Calculated properties

When monoclinic Ag4Pt3Rh4Pd in Cm is calculated with hybrid DFT (HSE06), the formation energy is 0.10 eV per atom.
When cubic RuCaSrBaO6 in F-43m is calculated with DFT-PBEsol (remark: not the ground state), the formation energy is -2.25 eV per atom.
When a neutral vacancy on the Ni sublattice in tetragonal NiTa in P4/mmm (32-atom host supercell, Ni-rich regime) is calculated with DFT (r2SCAN), the E_form is 2.25 eV.
We ran DFT (LDA) on tetragonal CuZnS2 in P-4m2 and found that its atomic volume is 17.8 Å^3/atom.